A Si_B-V_B pair in h-boron nitride (at the measured lattice, charge -3, spin 1/2, about C1 symmetry, nucleus: B with 3 N at 1.42 to 1.47 Å, 3.23 Å from the atom with the most spin) was studied in HSE06 (remark: in a test radical the isotropic part was over 25% off the all-electron value), where its isotropic ¹¹B hyperfine coupling constant equals -0.81 MHz and its axial part b of the boron-11 hyperfine tensor (where A∥ = a + 2b) equals 1.02 MHz.